Crystal  Symmetry  Case  observed  Functional  Ionization potential [eV]
(1 0 0)-oriented rock-salt baria surface  #225  -  BaO (Fm-3m): ionisation energy 5 eV (photoemission threshold)  DFT-PBEsol  3.2
(1 1 0)-oriented CaNbO4 surface  #2  -  -  DFT-r2SCAN  6.2
In2AsP  P-4m2  (112) surface  -  r²SCAN+rVV10  5.2
(0 0 1)-oriented K3Mg2F7 surface  #139  -  -  DFT-r2SCAN  6.8
ruarsite (RuAsS)  -  (1 0 0) face  -  r²SCAN+rVV10  5.5
Ga4GeAs2Se  I-42m  (102) surface  -  r²SCAN+rVV10  5.2
(0 1 0)-oriented dialuminum trisulfide surface  #9  -  -  DFT-r2SCAN  6.4
LiAgO  I4/mmm  (110) surface  -  DFT-r2SCAN  4.5
(1 0 1)-oriented Ca4CrN4 surface  #62  ISPIN = 1  -  DFT-r2SCAN  2.9
(10-12)-oriented MnAs2O6 surface  #162  -  -  r²SCAN+U  6.3
Ca2ScTaO6  P21/c  (10-1) surface  -  DFT-PBEsol  6.0
(2 0 -1)-oriented Sc2SnO5 surface  #15  -  -  DFT-r2SCAN  6.3